Computed values

According to DFT-r2SCAN, a random mixed crystal of Cu₂CdSi₀.₆₂₅Ge₀.₃₇₅S₄ (Pmn2₁, no. 31) has a mean nearest-neighbor Si–S bond distance of 2.15 Å and a mean nearest-neighbor Ge–S bond distance of 2.24 Å.
According to DFT-HSE06, an In monovacancy neighboring a Sn-on-In substitution in bixbyite In₂O₃ (remark: the host may rearrange around Sn_In–v_In(+1)) has a binding energy of the complex (isolated defects minus complex) for Fermi energy at mid-gap of 0.43 eV.
At the r²SCAN with HSE06 band edges level, a Zn antisite on the Se site in Be1 Se4 Zn3 (P4̄3m, no. 215) shows a free-to-bound emission linewidth at 300 K (electron capture in charge state +1) of 0.48 eV.
According to DFT-r2SCAN, the (0001) surface plane of F6 Ga1 Li1 Rb2 (R3̄m, no. 166) (terminated by a half-occupied layer of Li over Rb, from the bulk band edges) has an ionization potential (IP) of 7.42 eV.
At the DFT-HSE06 level, migration of the In interstitial in zinc-blende AlAs (charge state +1) shows an Em (3D) of 0.63 eV.
At the DD-RSH-CAM level, Si on S's site in tetragonal SiS2 (I-42d) (remark: further charges may be stable) shows an acceptor ionization energy (0/-) of 3.06 eV, a charge-state transition level (0/-) under the CBM of 1.84 eV, a charge-state transition level (-/2-) referenced to the VBM of 4.55 eV and a charge-state transition level (-/2-) under the CBM of 0.36 eV.
According to DFT-HSE06, the (0 1 0) surface plane of Fe1 Nb1 O4 (C2/m, no. 12) (terminated by Fe1 Nb1 O4 over Fe1 Nb1 O4, from the bulk band edges) has an EA of 4.10 eV.
According to r²SCAN+rVV10, Cd1 Mg1 Te2 (Pmn2₁, no. 31) has a computed VBM–CBM gap of 2.01 eV.